Computed values

Calculations on ZnIr2Zr (No. 225) with r2SCAN yield a states at Fermi level with spin-orbit coupling of 0.08 per eV per atom and a cohesive energy with spin-orbit coupling of 5.67 eV/atom. Calculations on Sc6Fe2Sn (Immm) with r2SCAN yield a states at Fermi level with spin-orbit coupling of 0.73 per eV per atom. Calculations on Fe4Hf3Sc (No. 166) with r2SCAN yield a states at Fermi level with spin-orbit coupling of 0.25 per eV per atom and a cohesive energy with spin-orbit coupling of 5.15 eV/atom. With r2SCAN, we obtain for Sc5Pt2Sb (I4/mcm) a states at Fermi level with spin-orbit coupling of 0.66 per eV per atom. Calculations on VYb2GdO6 (No. 12) with r2SCAN+U yield a states at Fermi level with spin-orbit coupling of 1.07 per eV per atom. Calculations on AuPd2Mo (No. 166) with r2SCAN yield a states at Fermi level with spin-orbit coupling of 0.99 per eV per atom. Calculations on ZnAu6Pd5 (No. 71) with r2SCAN yield a states at Fermi level with spin-orbit coupling of 0.31 per eV per atom. With r2SCAN, we obtain for Y2AuGa8 (P4/mmm) a states at Fermi level with spin-orbit coupling of 0.34 per eV per atom. Calculations on PdFe4Hf (No. 216) with r2SCAN yield a states at Fermi level with spin-orbit coupling of 0.85 per eV per atom. Calculations on TiUBa2Te7 (No. 62) with r2SCAN+rVV10 yield a states at Fermi level with spin-orbit coupling of 0.28 per eV per atom. Calculations on Pt2Ni (No. 141) with r2SCAN yield a states at Fermi level with spin-orbit coupling of 1.25 per eV per atom and a cohesive energy with spin-orbit coupling of 5.02 eV/atom. With r2SCAN, we obtain for PuOsGeH2 (Cmcm) a states at Fermi level with spin-orbit coupling of 0.37 per eV per atom. Calculations on InAuAg6 (No. 123) with r2SCAN yield a states at Fermi level with spin-orbit coupling of 0.27 per eV per atom. With r2SCAN, we obtain for Al2NiHf6 (No. 189) a states at Fermi level with spin-orbit coupling of 0.79 per eV per atom and a cohesive energy with spin-orbit coupling of 5.69 eV/atom. With r2SCAN, we obtain for AuIrMg2 (No. 123) a states at Fermi level with spin-orbit coupling of 0.22 per eV per atom. With r2SCAN, we obtain for SnFe8Hf3 (No. 160) a states at Fermi level with spin-orbit coupling of 0.40 per eV per atom. Calculations on RbKZn2BiAs (P3m1) with r2SCAN+rVV10 yield a states at Fermi level with spin-orbit coupling of 0.03 per eV per atom. With r2SCAN+rVV10, we obtain for NaCl-type YSb a states at Fermi level with spin-orbit coupling of 0.11 per eV per atom. Calculations on SiAsPo3 (R-3) with r2SCAN+rVV10 yield a states at Fermi level with spin-orbit coupling of 0.00 per eV per atom. With r2SCAN, we obtain for Zn4PtNi3 (No. 47) a states at Fermi level with spin-orbit coupling of 0.27 per eV per atom and a cohesive energy with spin-orbit coupling of 3.42 eV/atom. With r2SCAN, we obtain for Hf3Zr3FeSn2 (P-62m) a states at Fermi level with spin-orbit coupling of 0.82 per eV per atom. Calculations on SnGa3Rh4 (No. 139) with r2SCAN yield a states at Fermi level with spin-orbit coupling of 0.32 per eV per atom. With r2SCAN+U, we obtain for Cs2NpV3F12 (R-3m) a states at Fermi level with spin-orbit coupling of 0.32 per eV per atom. With r2SCAN, we obtain for SnInPd4La2 (No. 164) a states at Fermi level with spin-orbit coupling of 0.52 per eV per atom.